Simulation summary

Q: What does DFT-PBEsol give for RhCuAl4 intermetallic in I422?
A: The length of lattice vector a is 5.998 angstrom, the unit-cell parameter c is 4.991 angstrom, the mass density is 5.075 g/cm^3, the mean nearest-neighbour (NN) spacing is 2.543 angstrom, the shortest Al–neighbor distance in the first coordination shell is 2.567 angstrom and the longest Al–neighbour distance in the first coordination sphere is 3.175 angstrom.

Task: estimate the PET-OMat-S (machine-learned potential) result for Cs2Sn2Cl3Br3 in Pmmm (remark: without LO-TO splitting).
Answer: highest Γ-point phonon frequency 222 cm⁻¹